DFT results

PtSe₂ (platinum diselenide), 2D sheet, under an in-plane biaxial strain of -0.75% by PBEsol (remark: without LO-TO splitting) => highest optical phonon frequency at Γ 232 cm-1
ordered In₀.₅Ga₀.₅P₀.₅As₀.₅ [Pmm2], +1% isotropic strain within the (100) plane by PW91 (remark: without LO-TO splitting) => highest optical phonon frequency at Γ 308 cm-1